First-principles data

[LDA on r²SCAN+rVV10 geometries] tetragonal (P4mm) KNbO3(001) sandwiched between SrO-terminated SrNbO3(001) electrodes under short-circuit conditions, thickness 17 cation planes, terminated by NbO2, SrNbO3 in the cubic perovskite structure strained to match the ferroelectric, abrupt junctions, single-domain state (remark: not checked against measurements; sensitive to the k-mesh; carriers spilled into the film in r2SCAN+rVV10, so barriers and fields reflect a pinned band edge, not the interface; rough, as the potential in the film isn't linear): internal electric field along the film normal (positive along the polarization) = 0.3 MV/cm